DFT results

The reaction SiMe2(C2H4CF3)(NMe2) → SiMe2(C2H4CF3)* + NMe2* (SiMe2(C2H4CF3)(NMe2) = (dimethylamino)dimethyl(3,3,3-trifluoropropyl)silane) on bare TiN(100) (1.16 nm² cell) was studied in optB88-vdW//r²SCAN+rVV10 (remark: not checked against measurements), where its reaction energy from the separated reactants to the adsorbed products equals -0.56 eV.

Within r²SCAN+rVV10, the reaction Si-H* + MoOCl4 → Si-Cl* + MoHOCl3 on Si(100)-(2×1), with one NH2 and one H on each dimer, and every NH2 on the same side of the row (1.18 nm² cell) is found to have a r(Si–Cl) for the bond formed, product structure of 2.12 Å.

Within transition-state theory on optB88-vdW//r²SCAN+rVV10, the reaction F* + Hf(MeCp)2Me(OMe) → OMe* + Hf(MeCp)2MeF (Hf(MeCp)2Me(OMe) = methoxo(methyl)bis(methylcyclopentadienyl)hafnium) on SiO2 (amorphous, 4.1 surface F per nm²) (lateral cell area 1.45 nm², under 10 Pa of gas) (remark: r2SCAN+rVV10 missed its lab check on sticking probabilities; a higher saddle may lie on the way; an unconfirmed saddle; from a constrained structure, not a true saddle; one patch of a glass that a learned potential made; the adsorbed molecule has a nearly broken bond; the slab has a lower form) is found to have a log10 of the first-order rate constant for reaction of the adsorbed species, in s⁻¹, at 250 °C of 6.9.

Within r²SCAN+rVV10, the reaction Ta(NtBu)(NMe2)3 → Ta(NtBu)(NMe2)2* + NMe2* (Ta(NtBu)(NMe2)3 = (tert-butylimido)tris(dimethylamido)tantalum) at a full inhibitor layer of (dimethylamino)trimethylsilane (bound by SiMe3(NMe2) → SiC5H14N* + ½ H2; 2.0 per nm²) on bare Mo(110) surface (supercell area of 1.54 nm²) (remark: not checked against measurements; the inhibitors move aside, over an unknown barrier) is found to have a reaction energy from the separated reactants to the adsorbed products of 1.24 eV.

Within HSE06-D3(BJ)//r²SCAN+rVV10, the reaction F* + Hf(MeCp)2Me(OMe) → Me* + Hf(MeCp)2F(OMe) (Hf(MeCp)2Me(OMe) = methoxo(methyl)bis(methylcyclopentadienyl)hafnium) on Al2O3 (amorphous, 7.2 surface F per nm²) (supercell area of 2.22 nm²) (remark: not checked against measurements; one patch of a glass that a learned potential made; other bonds change too; the slab has a lower form) is found to have an energy of the separated products relative to the separated reactants of -0.09 eV and a byproduct desorption energy, E_des of 1.27 eV.

Within r²SCAN+rVV10, triisobutylaluminium adsorbed on a full inhibitor layer of aniline (bound by aniline → C6H6N* + ½ H2; 2.7 per nm²), less one molecule per cell, on bare W(110) surface (supercell area of 1.48 nm²) is found to have a nearest-neighbour distance from the molecule's Al to surface W of 3.02 Å, a Δz of the precursor's Al from the undisturbed layer's top heavy atom, positive above it of 0.2 Å and a total Bader charge of the adsorbed molecule of -0.20 e.

Within r²SCAN+rVV10, the reaction [C6H4N3]* + Hf(NMe2)4 → NMe2* + [C6H4N3]Hf(NMe2)3* (Hf(NMe2)4 = tetrakis(dimethylamido)hafnium) at a full inhibitor layer of benzotriazole (bound by benzotriazole + OH* → C6H4N3* + H2O; 4.2 per nm²), less one molecule per cell, on non-crystalline HfO2 with 6.7 surface OH groups per square nanometer (supercell area of 1.19 nm²) (remark: not checked against measurements; in the adsorbed product the ligand only bridges to the surface; one patch of a glass that a learned potential made) is found to have a reaction energy from the separated reactants to the adsorbed products of -1.12 eV.

The reaction Ru(EtCp)2 → C14H17Ru* + H* (by C-H scission, with the H going to the surface's N; Ru(EtCp)2 = bis(ethylcyclopentadienyl)ruthenium) on bare TaN(100) (cubic, distorted) (supercell area of 1.54 nm²) was studied in RPBE//r²SCAN+rVV10 (remark: not checked against measurements; a structure isn't fully relaxed; its electronic state is in doubt; the ideal slab's distortion is peculiar to this cell), where its reaction energy from the separated reactants to the adsorbed products equals 2.14 eV.

Within transition-state theory on optB88-vdW//r²SCAN+rVV10, the reaction HfCp(NMe2)3 → C11H22HfN3* + H* (by C-H scission; HfCp(NMe2)3 = (cyclopentadienyl)tris(dimethylamido)hafnium) at a full inhibitor layer of benzenethiol (bound by PhSH → C6H5S* + ½ H2; 1.9 per nm²), less one molecule per cell, on bare Ru(0001) surface (lateral cell area 1.57 nm², under 10 Pa of gas) (remark: not checked against measurements; an unconfirmed saddle; the inhibitors move aside, over an unknown barrier; with estimated vibrations) is found to have an Arrhenius activation energy Ea with the adsorbed state as initial state, T = 250 °C of 0.54 eV, a log10 of the first-order rate constant for reaction of the adsorbed species, in s⁻¹, at 250 °C of 7.9, a lg(k_rev/s⁻¹), T = 250 °C of 5.9 and a log10 of the reaction probability at 250 °C of -0.4.

Hydridodimethylaluminium adsorbed on a full inhibitor layer of butanethiol (bound by BuSH → C4H9S* + ½ H2; 6.1 per nm²) on bare Cu(111) (1.48 nm² cell) was studied in r²SCAN+rVV10 (remark: not checked against measurements), where its non-dissociative adsorption energy (negative if bound) equals -0.32 eV.

MoCl5 adsorbed on a full inhibitor layer of butyltrihydroxysilane (bound by Si(nBu)(OH)3 + NH2* → SiC4H11O3* + NH3; 3.4 per nm²) on amorphous Si3N4 with 4.3 NH2 and 4.3 NH per 100 Å² of surface (supercell area of 1.16 nm²) was studied in transition-state theory on HSE06-D3(BJ)//r²SCAN+rVV10 (remark: not checked against measurements; its electronic state is in doubt; one patch of a glass that a learned potential made; the slab has a lower form; with estimated vibrations), where its log10 of the molecular desorption rate constant in s⁻¹ at 250 °C equals 11.4 and its log10 of the molecular desorption rate constant in s⁻¹ at 400 °C equals 12.6.

The reaction C2H5O* → C2H4O + H* at a full inhibitor layer of ethanol (bound by EtOH → C2H5O* + ½ H2; 5.4 per nm²) on bare Co(0001) surface (supercell area of 1.47 nm²) was studied in rev-vdW-DF2//r²SCAN+rVV10 (remark: r2SCAN+rVV10 missed its lab check on layers' densities and losses), where its activation energy (E_act) equals 0.96 eV, its reaction energy before product desorption equals 0.68 eV, its ΔE_rxn to the separated products equals 1.07 eV and its byproduct desorption energy, E_des equals 0.39 eV.